Calculated properties

| Formula | System | Theory | Smallest eigenvalue of the on-site force-constant matrix of Cr [eV/Å²] | on-site force constant of Cr along the intermediate principal axis [eV/Å²] | on-site IFC of Cr (stiffest axis) [eV/Å²] |
|---|---|---|---|---|---|
| ZnO (zinc monoxide) | Cr-on-Zn substitution, +1 charge state with 3 unpaired e⁻ | HSE06 hybrid DFT | 17.0 | 17.5 | 23.0 |